Simulation summary

DFT-r2SCAN predicts that a neutral Ti monovacancy (V_Ti) in Ti17Ru25Rh6Ge16 in #217 (Ti-rich growth conditions) has an E_f of -0.14 eV.